DFT results

We ran r2SCAN+rVV10 on an anatase-type TiO₂–SiO₂ superlattice with (100) stacking (m = 2 and n = 1 cation layers, stress σ = 0, P1) (remark: not checked against measurements) and found that its share of O in the valence band edge is 0.97, its share of Ti in the conduction band edge is 0.93 and its share of O in the conduction band edge is 0.07.